At the SCAN level, SrLaAu2P2 (space group P-3m1) (remark: doubtful: it includes the strain energy of another functional's geometry) shows a formation energy of -1.17 eV/atom.

According to r2SCAN+rVV10, trigonal ordered TiS₀.₄Se₁.₂Te₀.₄ (space group P3m1, no. 156) has a formation energy of -1.27 eV/atom.

According to PET-OMat-S (machine-learned potential), Lu6In3PN2 (space group C2/m) has a formation energy of -1.03 eV/atom.

At the r2SCAN+rVV10 level, Sc2N (space group I41/amd) (remark: doubtful: it includes the strain energy of another functional's geometry) shows a formation energy of -1.47 eV/atom.

According to PET-OMAD-S (machine-learned potential), monoclinic Ca₂PdPtH₈ (space group C2/m, no. 12) (remark: doubtful: it relaxed to a cell whose proportions differ from the given one's by over 8%) has a formation energy of -0.45 eV/atom.

At the DFT-PBEsol level, rhombohedral CaSb₂HfO₆ (space group R3, no. 146) shows a formation energy of -2.30 eV/atom.

According to PET-OMAD-S+D3(BJ) (machine-learned potential), InZn3GaSe6 (space group R3m) has a formation energy of -0.50 eV/atom.

According to SCAN, monoclinic MgPbSn₂Te₄ (space group P2/m, no. 10) has a formation energy of -0.41 eV/atom.

At the DFT-PBEsol level, monoclinic ordered FeAl₁.₅Ga₀.₅ (space group C2, no. 5) shows a formation energy of -0.31 eV/atom.

According to DFT-PBEsol, ZrAuGa (space group P-6m2) has a formation energy of -0.67 eV/atom.

At the DFT-PBEsol level, tetragonal Cu₃InSb₂ (space group I4/mmm, no. 139) shows a formation energy of 0.16 eV/atom.

According to r2SCAN-L, Zr3Mg (space group Pmmm) has a formation energy of 0.03 eV/atom.